Computed values

With r2SCAN, we obtain for La2Ac2AlN3 [I4mm, #107] a magnetic moment of 0.00 μB per atom.

Calculations on Sc2Zr3S9 [R-3m, #166] with r2SCAN+rVV10 yield a magnetic moment of 0.00 μB per atom.

Calculations on LiCuZnTe2 [R3m] with r2SCAN yield an average volume per atom of 23.3 Å^3/atom.

Calculations on WSi2N4 [R3m, #160] with the study of doping limits (r2SCAN+rVV10, against HSE06's band edges) yield an upper limit of the Fermi level under n-type doping, measured down from the CBM of -0.01 eV.

In experiments on YSi (Cmcm), the density is 4.53 g/cm³ (X-ray). Calculations on CrB-type YSi [Cmcm, #63] with r2SCAN yield a density of 4.47 g cm⁻³, a cohesion energy of 5.29 eV atom⁻¹ and a DOS(E_F) of 0.476 per eV per atom.

With HSE06, we obtain for MgCuAl2GeAs3S2 [C222, #21] a computed energy gap of 1.37 eV.

Calculations on NaSc2Ti4Nb4N11 [P-3m1] with r2SCAN yield an E_form of -1.66 eV atom⁻¹.

Calculations on the Pd2Cu(102) surface [I4/mmm, #139] with r2SCAN yield a surface energy of 1.69 J m⁻².

With r2SCAN, we obtain for Sr10As2Se7 [Pnnm, #58] a magnetic moment of 0.00 μB per atom.

Calculations on Zr11O6 [P31m, #157] with r2SCAN yield an E_form of -2.01 eV atom⁻¹.

With r2SCAN, we obtain for CsScS2 [P3121] a bulk modulus of 29 GPa.

With r2SCAN, we obtain for the Pt4Ge(110) surface [Cmmm, #65] a work function of 5.05 eV.